| compound | system | method | remark | result |
|---|---|---|---|---|
| m-hafnia | (Si_Hf + Hᵢ) complex, total magnetic moment 0 μB for q = +1 and 1 μB for q = 0 | DD-r2SCAN | one charge is never the lowest (negative U) | generalised configuration coordinate offset ΔQ between the +1 and 0 charge states 5.43 amu^½ Å; ΔR_max between charge states +1 and 0 0.61 Å |
| a-In-Zn-O (cation ratio In:Zn = 5:1) | O atom (bonded to 3 In; 1.91 Å from the defect) at interstitial H (charge +1; as a hydroxyl; nearest metals In at 2.4 Å, In at 2.6 Å, Zn at 2.8 Å, In at 2.8 Å and In at 2.8 Å) | r²SCAN | not checked against measurements; a learned potential made the glass; without the cell's charged background, about 0.2 eV higher per unit of positive charge; with the core hole its sign may differ | initial-state O 1s core-level binding energy shift relative to the O average in the defect-free film -0.18 eV; defect-induced initial-state shift in the O 1s binding energy of the same atom 0.19 eV |
| clean GaAs(110) | surface As atom (bonded to 3 Ga, and to Si of the adsorbate; 0.3 Å below the adsorbate-free surface's top heavy atom) beside the adsorbed product of the step SiH3(NiPr2) → SiH3* + NiPr2*, adsorption density 0.74 nm⁻² | HSE06 ΔSCF on r2SCAN+rVV10 geometries | its lab check passed, but had no case like this; its calibration, in a metal, may not carry over; the product may have lower forms | BE(As 3d5/2) relative to E_vac of the surface prior to adsorption (single-line experimental calibration) 46.07 eV |
| gaseous Y(NH2)(OiPr) | name: amido(isopropoxo)yttrium | ωB97M-V//ωB97X-D3(BJ) | not checked against measurements | adiabatic IE 5.33 eV |